First-principles data

CsSnF3 (space group Pnma) | HSE | calculated band gap 4.7 eV